r2SCAN+SOC gives ordered Hg0.25Zn0.75Te in Pmm2 a calculated largest energy gap near the Fermi level of 0.801 eV and a calculated electronic gap between occupied and empty levels of 0.801 eV.
vdW-DF2 predicts that neutral Co_i in BaCoS2O8 in C2/m (36 atoms per supercell) (remark: doubtful) has a calculated largest energy gap near the Fermi level of 0.523 eV.